PBEsol on rescaled r2SCAN geometries run on Pt [Fm-3m, no. 225], P_i, P2 partial pressure of 1 bar, provided no compound precipitates (remark: not checked against measurements; run without spin, though r2SCAN would give the crystal moments; beyond the dilute limit, so only a formal value) finished: log₁₀ ceq (dissolved P atoms per host atom, T = 100 °C) = -1.9
HISS + one-dimensional multiphonon theory with HSE06 coupling run on 4H-SiC, Vac_C–Al_Si pair, at the h site of C and the k site of Si, spin moment 1 μB in charge state 0 and 0 μB in charge state -1 (remark: the spin is unsure; such values missed their lab check badly, and real capture can be far faster) finished: electron-capture cross section of the 0 charge state at room temperature, direct multiphonon process = 1.1e-14 cm²